Simulation summary

| formula | space group | system | theory | remark | result |
|---|---|---|---|---|---|
| Pb2Ge2SSe7 | Cm | - | r²SCAN+rVV10 | - | DOS near E_F (about ±0.4 eV) 0.305 states/eV per atom |
| TiTa2Si6 | C222 | - | PBEsol | - | cell parameter a 4.726 angstrom; cell parameter along the b axis 8.215 angstrom; length of lattice vector c 6.550 angstrom; ρ_calc 7.552 g/cm³; mean NN distance 2.553 angstrom |
| HfSi3O8 | C2 | - | WC | doubtful | hole effective mass m_h* harmonically averaged over directions 2.056 m0 |
| Sn4Ge7Si | P3m1 | strained +2.25% in shear between [0001] and [11-20] | PBEsol | - | strain energy 1.194 meV/atom; τ 0.646 GPa |
| LiSrIn3P4 | P-43m | - | MACE-MPA-0 (machine-learned potential) | - | aggregate compressional wave velocity V_P 4.307 km s⁻¹; polycrystalline transverse sound velocity 1.892 km s⁻¹; Debye temperature Θ_D from the average sound velocity 212.7 K |
| SnSi3 | P3m1 | - | PBE | - | ΔE_f 0.15 eV/atom |
| TaNbCN | Cm | -2.4% uniaxial strain along [100] | PBE | - | cell parameter a 7.557 angstrom; cell parameter along the b axis 3.020 angstrom; length of lattice vector c 5.163 angstrom; ρ_calc 11.19 g/cm³; mean NN distance 2.196 angstrom; shortest Nb–neighbor distance in the first coordination shell 2.216 angstrom |
| ordered In0.25Ga0.75P0.75Sb0.25 | Pmm2 | uniaxial [100] strain of +2.4%, laterally clamped | PET-OMat-S (machine-learned potential) | - | strain energy 3.724 meV/atom; longitudinal stress in uniaxial tension (+) or compression (−) 2.028 GPa |
| NaCoInF6 | P321 | - | PBE+U | - | ΔE_f -2.72 eV/atom |
| Mn2Co3Ni3 | Pmm2 | - | r²SCAN | doubtful: it relaxed to a cell whose proportions differ from the given one's by over 8% | cell volume per atom 11.4 Å³/atom |
| CoPd2Ni | Cm | - | optB88-vdW | - | net spin moment 0.79 μ_B/atom |
| Lu2GaScO6 | P-6m2 | - | HSE03 | - | theoretical minimum direct energy gap 4.538 eV |